Computed values

| Crystal | Symmetry | Case | Theory | E_vac − E_VBM [eV] |
|---|---|---|---|---|
| Mg4SSe3 (11-20) surface | P-6m2 | film 11.1 angstroms in thickness | HSE06@PBE | 5.9 |
| γ-SnF2 | P41212 | (001) surface, 10.3 Å film | PBE | 5.4 |